Calculated properties

According to HSE06 with spin–orbit coupling, holes in PbS3 (space group P21/m) has a highest power factor normalised by the relaxation time at 300 K with a Seebeck coefficient of magnitude no less than 100 microvolts per K of 3.6 ×10¹⁰ W/(m K² s), a highest power factor normalised by the relaxation time at 600 K with a Seebeck coefficient of magnitude no less than 100 microvolts per K of 9.1 ×10¹⁰ W/(m K² s) and a highest power factor normalised by the relaxation time at 900 K with a Seebeck coefficient of magnitude no less than 100 microvolts per K of 19 ×10¹⁰ W/(m K² s). According to r²SCAN, BaTaF7 (space group P21/m) (at 300 K) has a median phonon MFP for thermal transport of 2.3 nm, a median speed of heat-carrying phonons of 1.7 km/s and a median lifetime of heat-carrying phonons of 1.4 ps. According to r2SCAN+rVV10, La4N2Se3 (space group C2/c) (at 600 K) has a grain-interior phonon thermal conductivity parallel to a at 100 nm grain size of 1.1 W/m·K, a b-axis lattice thermal conductivity of a single 100 nm grain of 1.2 W/m·K and a lattice contribution to the thermal conductivity along c within one grain of size 100 nm of 1.1 W/m·K. According to r²SCAN, monoclinic CuAlSeS (space group Cc) has an optical dielectric constant of 6.47, a lattice contribution to the permittivity ε_latt of 1.96, a refractive index (RI) of 2.54, a birefringence Δn of 0.042, a reflectivity below the band gap of 0.190 and an electronic dipole polarizability of 12.3 Å³ per formula unit.